DFT results

O$_{4}$RhV (space group Cmcm) / DFT-r2SCAN / vibrational free energy (50 K): 79 meV/atom / vibrational free energy (100 K): 78 meV/atom / vibrational free energy (200 K): 71 meV/atom / vibrational free energy (298 K): 58 meV/atom / vibrational free energy (600 K): -16 meV/atom / vibrational free energy (1000 K): -168 meV/atom